First-principles data

## Ca3InO [P63/mmc], (11-20) surface, 10.2 Å film
r2SCAN results
mean nearest-neighbor separation: 2.555 Å
slab thickness d between the centres of the outermost atoms: 10.03 Å
minimum distance between any two atoms: 2.333 Å

## Ca2WO5 (001) surface [C2, No. 5], 5.4 Å slab
HSE06 results
mean nearest-neighbor separation: 1.945 Å
slab thickness d between the centres of the outermost atoms: 3.256 Å
minimum distance between any two atoms: 1.781 Å

## CaNi4Sn6 (001) surface [I-42m, No. 121], 9.4 Å slab
r2SCAN results
mean nearest-neighbor separation: 2.602 Å
slab thickness d between the centres of the outermost atoms: 8.947 Å
minimum distance between any two atoms: 2.444 Å

## Bi2Sb4Se4Te5 [Cm, No. 8], 2D form, 2 monolayers
r2SCAN+D3(BJ) results
mean nearest-neighbor separation: 2.891 Å
thickness t measured between outermost atomic centres: 17.67 Å
average layer-to-layer distance: 10.15 Å

## V2WMo2 (0001) surface [R-3m, No. 166], 8.9 Å slab
r2SCAN results
mean nearest-neighbor separation: 2.470 Å
slab thickness d between the centres of the outermost atoms: 7.418 Å
minimum distance between any two atoms: 2.352 Å

## Sc4Co2Au [R-3m], (0001) surface, 14.2 Å film
r2SCAN results
mean nearest-neighbor separation: 2.684 Å
slab thickness d between the centres of the outermost atoms: 12.80 Å
minimum distance between any two atoms: 2.607 Å

## IrB2 [Pmmn], (100) surface, 4.7 Å film
r2SCAN results
mean nearest-neighbor separation: 1.853 Å
slab thickness d between the centres of the outermost atoms: 3.041 Å
minimum distance between any two atoms: 1.703 Å

## Mo2VSe5Te [Cm, No. 8], 2D form, 1 ML
r2SCAN+D3(BJ) results
mean nearest-neighbor separation: 2.526 Å
thickness t measured between outermost atomic centres: 3.540 Å
lattice constant a: 3.346 Å
b lattice parameter: 17.43 Å

## MgPb3S3Se [Cm], (010) surface, 6.1 Å film
HSE06 results
mean nearest-neighbor separation: 2.609 Å
slab thickness d between the centres of the outermost atoms: 4.243 Å
minimum distance between any two atoms: 2.333 Å

## cadmium polonide (110) surface [F-43m, No. 216], 11.8 Å slab
r2SCAN results
mean nearest-neighbor separation: 2.884 Å
slab thickness d between the centres of the outermost atoms: 9.991 Å
minimum distance between any two atoms: 2.863 Å

## Mg4IrPdIn2 [P-6m2], (11-20) surface, 11.5 Å film
r2SCAN results
mean nearest-neighbor separation: 2.683 Å
slab thickness d between the centres of the outermost atoms: 9.769 Å
minimum distance between any two atoms: 2.577 Å

## AuCuIn (110) surface [I4mm, No. 107], 9.6 Å slab
r2SCAN results
mean nearest-neighbor separation: 2.774 Å
slab thickness d between the centres of the outermost atoms: 7.819 Å
minimum distance between any two atoms: 2.729 Å

## BaSr2Zn4 (100) surface [Immm, No. 71], 6.6 Å slab
r2SCAN results
mean nearest-neighbor separation: 2.942 Å
slab thickness d between the centres of the outermost atoms: 4.423 Å
minimum distance between any two atoms: 2.651 Å

## Sc2Ir6B (111) surface [Fm-3m, No. 225], 9.2 Å slab
r2SCAN results
mean nearest-neighbor separation: 2.233 Å
slab thickness d between the centres of the outermost atoms: 7.052 Å
minimum distance between any two atoms: 2.055 Å

## FePd2Zn, (110)-oriented film, roughly 8 Å in thickness, outermost Zn sites occupied by Ga
PBEsol results
mean nearest-neighbor separation: 2.539 Å
thickness t measured between outermost atomic centres: 6.270 Å
distance from a substituted site to the nearest host atom in the film: 2.565 Å

## In2Sn (110) surface [C2/m, No. 12], 8.4 Å slab
PBEsol results
mean nearest-neighbor separation: 3.057 Å
slab thickness d between the centres of the outermost atoms: 6.585 Å
minimum distance between any two atoms: 3.041 Å

## Au2Cu (001) surface [I4/mmm, No. 139], 21.9 Å slab
r2SCAN results
mean nearest-neighbor separation: 2.679 Å
slab thickness d between the centres of the outermost atoms: 20.86 Å
minimum distance between any two atoms: 2.659 Å

## RuBiO4 (001) surface [P2_1/c, No. 14], 3.7 Å slab
PBEsol results
mean nearest-neighbor separation: 1.915 Å
slab thickness d between the centres of the outermost atoms: 3.175 Å
minimum distance between any two atoms: 1.790 Å

## Pb2CdS3 (001) surface [Immm, No. 71], 18.2 Å slab
r2SCAN results
mean nearest-neighbor separation: 2.777 Å
slab thickness d between the centres of the outermost atoms: 16.22 Å
minimum distance between any two atoms: 2.583 Å

## Ba2SbSnP (010) surface [P2_1/m, No. 11], 6.9 Å slab
HSE06 results
mean nearest-neighbor separation: 2.854 Å
slab thickness d between the centres of the outermost atoms: 5.340 Å
minimum distance between any two atoms: 2.471 Å

## RuPt (110) surface [P4/nmm, No. 129], 3.8 Å slab
r2SCAN results
mean nearest-neighbor separation: 2.509 Å
slab thickness d between the centres of the outermost atoms: 1.977 Å
minimum distance between any two atoms: 2.429 Å

## YSc2Ni3 (110) surface [P4/mmm, No. 123], 9.0 Å slab
r2SCAN results
mean nearest-neighbor separation: 2.588 Å
slab thickness d between the centres of the outermost atoms: 7.300 Å
minimum distance between any two atoms: 2.513 Å

## SrSnS2 (010) surface [Cm, No. 8], 5.9 Å slab
HSE06 results
mean nearest-neighbor separation: 2.666 Å
slab thickness d between the centres of the outermost atoms: 2.933 Å
minimum distance between any two atoms: 2.584 Å

## Zr3Sn (111) surface [Pm-3m, No. 221], 7.6 Å slab
r2SCAN results
mean nearest-neighbor separation: 3.079 Å
slab thickness d between the centres of the outermost atoms: 5.507 Å
minimum distance between any two atoms: 3.054 Å